Calculated properties

Within r²SCAN, titanium orthosilicate (Cmmm, #65) (lattice fixed to that of SnSiO4) is found to have a theoretical smallest valence-to-conduction band gap at the same k-point of 1.394 eV. Within DD-RSH-CAM, dialuminum trisulfide (C2/m, #12) ((001)-plane biaxial strain: -3%, cell clamped out of plane) is found to have a theoretical smallest valence-to-conduction band gap at the same k-point of 4.154 eV. As measured, unstrained Al2S3 (α, P61) has a band gap of 4.1 eV (300 K). Within DD-RSH-CAM, β-gallium sesquiselenide (+3% (010) biaxial strain) is found to have a theoretical smallest valence-to-conduction band gap at the same k-point of 2.270 eV. When unstrained Ga2Se3 (β, Cc) is measured, the band gap is 1.98 eV (300 K, electrical). Within r²SCAN, ordered BeSe0.5Te0.5 (I-42d, #122) (+0.75% (100) biaxial strain) is found to have a theoretical smallest valence-to-conduction band gap at the same k-point of 2.697 eV. Cu1 Ga3 Sb2 Te2 (P-4m2, #115) (lattice fixed to that of CuGa3As2Te2) was studied in WC, where its theoretical smallest valence-to-conduction band gap at the same k-point equals 0.340 eV. Within Hartree-Fock+SOC, Bi1 Br1 Cd1 S2 (C2/m, #12) is found to have a theoretical smallest valence-to-conduction band gap at the same k-point of 7.836 eV. As1 Au1 O2 (P21/m, #11) ((001)-plane biaxial strain: +1.6%, cell clamped out of plane) was studied in DD-RSH-CAM, where its theoretical smallest valence-to-conduction band gap at the same k-point equals 3.371 eV. Within r2SCAN+D3(BJ), As2 Ga6 In1 P5 (R3m, #160) is found to have a theoretical smallest valence-to-conduction band gap at the same k-point of 0.863 eV. TiMo3S2Se6 (P3m1) (-1.5% biaxial strain in the (0001) plane) was studied in GFN1-xTB (tight binding) (remark: doubtful: it relaxed to a cell whose proportions differ from the given one's by over 8%), where its theoretical smallest valence-to-conduction band gap at the same k-point equals 0.467 eV. tungstia (P-421m, #113) was studied in r²SCAN, where its theoretical smallest valence-to-conduction band gap at the same k-point equals 1.642 eV. Experiment gives WO3 (P21/c) a smallest direct gap of 3.5 eV (direct optical gap, photoelectrochemical). Cu2 Mg1 S1 Se3 Si1 (Cm, #8) was studied in HSE12, where its theoretical smallest valence-to-conduction band gap at the same k-point equals 2.597 eV. Within GGA-PBEsol, magnesium gold oxide (MgAu2O4) (I41/a, #88) (remark: doubtful: two programs disagree under PBEsol) is found to have a theoretical smallest valence-to-conduction band gap at the same k-point of 1.597 eV. Within rSCAN, cesium magnesium arsenide (CsMgAs) (P4/nmm, #129) is found to have a theoretical smallest valence-to-conduction band gap at the same k-point of 1.594 eV. magnesium zinc sulfide (MgZn2S3) (P3m1, #156) (pressure: 2 GPa) was studied in HSE12, where its theoretical smallest valence-to-conduction band gap at the same k-point equals 4.054 eV. Within HSE, Pb5S3Se2 (R-3m) (-4.5% uniaxial strain along [0001]) is found to have a theoretical smallest valence-to-conduction band gap at the same k-point of 0.715 eV, an energy difference ΔE with respect to the unstrained lattice of 9.299 meV per atom and a tension-positive uniaxial stress of -2.272 GPa. boron monoselenide (P-3m1, #164) was studied in HSE06+D3(BJ), where its theoretical smallest valence-to-conduction band gap at the same k-point equals 4.029 eV. Within DFT-LDA, F1 Sc1 Se1 (C2/m, #12) (+0.75% (001) biaxial strain) is found to have a theoretical smallest valence-to-conduction band gap at the same k-point of 1.609 eV. Within HSE, cesium cadmium bismuth chloride (CsCdBiCl6) (P312, #149) (lattice fixed to that of TlCdBiCl6) is found to have a theoretical smallest valence-to-conduction band gap at the same k-point of 5.010 eV. Within DD-PBE0, calcium selenate (I-4, #82) is found to have a theoretical smallest valence-to-conduction band gap at the same k-point of 9.707 eV. scandium aluminum nitride (Sc2AlN3) (I4/mmm, #139) (uniaxial [001] strain of +2.25%) was studied in DFT-LDA, where its theoretical smallest valence-to-conduction band gap at the same k-point equals 0.327 eV. Within HSE, Ag2 Ge1 Mg1 Se4 (I-4, #82) (uniaxially strained by +1.6% along [100], zero transverse strain) is found to have a theoretical smallest valence-to-conduction band gap at the same k-point of 1.563 eV, an energy difference ΔE with respect to the unstrained lattice of 1.300 meV per atom and a tension-positive uniaxial stress of 0.985 GPa. diyttrium dioxide sulfide (P63/mmc, #194) was studied in HSE, where its theoretical smallest valence-to-conduction band gap at the same k-point equals 4.146 eV. Within HSE, Ge1 Sn2 Te3 (P-3m1, #164) is found to have a theoretical smallest valence-to-conduction band gap at the same k-point of 0.322 eV. sodium lanthanum tin oxide (NaLaSn2O6) (R3, #146) was studied in HSE, where its theoretical smallest valence-to-conduction band gap at the same k-point equals 4.083 eV and its directional harmonic mean hole mass ⟨1/mh*⟩⁻¹ equals 1.598 m0.